1. Ge, arsenic interstitial, charge -1: HSE06 (partly with r2SCAN force constants) + T-matrix (remark: not checked against measurements; from a small supercell, whose images affect the defect strongly) lowest frequency of resonant phonon scattering, identified from phase shifts, sharp or broad 1.4 THz
2. c-BN, oxygen-on-nitrogen substitution, charge +1: PBEsol (partly with r2SCAN force constants) + T-matrix (remark: not checked against measurements; the defect's scattering is probably a little low; a charged defect's resonance can depend on the cell's size) lowest frequency of resonant phonon scattering, identified from phase shifts, sharp or broad 18 THz